DFT results

rSCAN predicts that gold tin antimonide (Au₂SnSb) (P4/mmm) has a volume per atom of 23.2 Å³/atom.